Calculated properties

Within r2SCAN+rVV10, flat-constrained layered hexagonal AlN with 2.08% As substitution on the anion sublattice (unstrained Al48N47As supercell) is found to have a mean Bader charge of Al of 2.52 e, a mean Bader charge of N of -2.53 e and a mean Bader charge of As of -2.38 e.

(Ca, Hf) co-doped layered hexagonal AlN with 16.7% Ca and 16.7% Hf on the cation sites, layers held flat (epitaxially strained to the (0001) plane of the wurtzite phase at -1% biaxial strain, single Al32Ca8Hf8N48 SQS) was studied in r2SCAN+rVV10, where its mean Bader charge of Al equals 2.50 e, its mean Bader charge of Ca equals 1.38 e, its mean Bader charge of Hf equals 2.32 e and its mean Bader charge of N equals -2.29 e.